First-principles data

- MoO2I2 on Mo(321) with 5.4 preadsorbed Si atoms per nm², simulation cell of 1.11 nm² in the surface plane: r²SCAN+rVV10//rev-vdW-DF2 (remark: the same calculation in rev-vdW-DF2 missed its lab check on clean surfaces; it may split as it lands; the clean surface was searched harder than the layer) change in adsorption energy from the clean surface (positive if weaker) 2.84 eV
- Al(C2H5)3 on Al/Sc-terminated Al3Sc(111) in the presence of preadsorbed bromine (6.9 × 10¹⁴ atoms/cm²), simulation cell of 1.16 nm² in the surface plane: rev-vdW-DF2 (remark: this method missed its lab check on clean surfaces; it binds differently on the clean surface) change in adsorption energy from the clean surface (positive if weaker) 0.82 eV
- CO2 adsorbed on Si-terminated Mo3Si(110) precovered with 17.0 O per nm², simulation cell of 1.35 nm² in the surface plane: r²SCAN+rVV10//rev-vdW-DF2 (remark: the same calculation in rev-vdW-DF2 missed its lab check on clean surfaces; the surface itself rearranges; the layer rearranges into a lower form than its reference; an adsorbed state may be short-lived; the layer has a lower arrangement that the search missed; the search may have missed a lower arrangement of the layer; may include a further rebuilding of the surface; it binds differently on the clean surface) change in adsorption energy from the clean surface (positive if weaker) 0.11 eV
- Rh(CH2CHCH2)3 on Rh(111) with 5.1 preadsorbed O atoms per nm², simulation cell of 1.57 nm² in the surface plane: optB88-vdW//rev-vdW-DF2 (remark: the same calculation in rev-vdW-DF2 missed its lab check on clean surfaces; an adsorbed state may be short-lived; it may split as it lands; it binds differently on the clean surface) change in adsorption energy from the clean surface (positive if weaker) 0.38 eV
- H2 on Me-amd-precovered Ru(0001) (1.9 Me-amd/nm²), 1.59 nm² cell, Me-amd: N,N'-dimethylacetamidinate: r²SCAN+rVV10//rev-vdW-DF2 (remark: the same calculation in rev-vdW-DF2 missed its lab check on clean surfaces; it may split as it lands; the clean surface's cell may differ in width) change in adsorption energy from the clean surface (positive if weaker) 0.04 eV
- CH2 on the hfac-covered Ir(111) surface (1.9 hfac nm⁻²), 1.61 nm² cell, hfac: hexafluoroacetylacetonate: RPBE//rev-vdW-DF2 (remark: the same calculation in rev-vdW-DF2 missed its lab check on clean surfaces; an adsorbed state may be short-lived; the clean surface's cell may differ in width) change in adsorption energy from the clean surface (positive if weaker) 0.12 eV
- atomic I adsorbed on Co/Si-terminated CoSi(100) precovered with 0.6 iPr-dad per nm², 1.56 nm² cell, iPr-dad: 1,4-diisopropyl-1,4-diazabutadiene: r²SCAN+rVV10//rev-vdW-DF2 (remark: the same calculation in rev-vdW-DF2 missed its lab check on clean surfaces; the energy of spin polarization is rev-vdW-DF2's; the slab's lower magnetic state isn't used; the clean surface's cell may differ in width) change in adsorption energy from the clean surface (positive if weaker) -0.18 eV
- TaCl4 adsorbed on Al-terminated Al3Ta(110) precovered with 4.3 I per nm², 1.4 nm² cell: r²SCAN+rVV10//rev-vdW-DF2 (remark: the same calculation in rev-vdW-DF2 missed its lab check on clean surfaces; the layer rearranges into a higher form than its reference, and a lower one may exist; an adsorbed state may be short-lived; the program warned about an electronic state) change in adsorption energy from the clean surface (positive if weaker) 1.75 eV
- SiH3SiH2SiH2 adsorbed on Si-terminated NbSi2(10-12) precovered with 9.1 Cl per nm², simulation cell of 1.53 nm² in the surface plane: RPBE//rev-vdW-DF2 (remark: the same calculation in rev-vdW-DF2 missed its lab check on clean surfaces; the surface itself rearranges; the layer rearranges into a higher form than its reference, and a lower one may exist; an adsorbed state may be short-lived; the layer has a lower arrangement that the search missed; the search may have missed a lower arrangement of the layer; may include a further rebuilding of the surface) change in adsorption energy from the clean surface (positive if weaker) 0.67 eV
- Co(EtCp)2 adsorbed on Si-terminated CoSi2(111) precovered with 2.7 N(CH3)2 per nm², 1.49 nm² cell: r²SCAN+rVV10//rev-vdW-DF2 (remark: the same calculation in rev-vdW-DF2 missed its lab check on clean surfaces; includes a transfer of charge that depends on the cell, and is probably overstated) change in adsorption energy from the clean surface (positive if weaker) 0.49 eV
- SiH2I2 on Ni/Si-terminated NiSi(111) in the presence of preadsorbed CO (8.6 × 10¹⁴ cm⁻²), simulation cell of 1.16 nm² in the surface plane: RPBE//rev-vdW-DF2 (remark: the same calculation in rev-vdW-DF2 missed its lab check on clean surfaces; the surface itself rearranges; it may split as it lands; an adsorbed state may be short-lived; the clean surface was searched harder than the layer; it binds differently on the clean surface) change in adsorption energy from the clean surface (positive if weaker) 0.14 eV
- SiHCl2 on tetragonal WSi2(112), Si-terminated, precovered with CH3 (4.8 nm⁻²), simulation cell of 1.24 nm² in the surface plane: optB88-vdW//rev-vdW-DF2 (remark: the same calculation in rev-vdW-DF2 missed its lab check on clean surfaces; the surface itself rearranges; the layer rearranges into a higher form than its reference, and a lower one may exist; an adsorbed state may be short-lived) change in adsorption energy from the clean surface (positive if weaker) 0.80 eV